DFT results

According to GGA-PBE, Ga2S2Te in I41md has a static dielectric constant of 9. According to GGA-PBE, dolomite-type SrB2SnO6 in R-3 (biaxially strained by +1% in the (0001) plane) has a static dielectric constant of 10.